Calculated properties

[CHGNet 0.3.0 (machine-learned potential)] YWF6 in #225: volume per atom = 20.1 Å³ per atom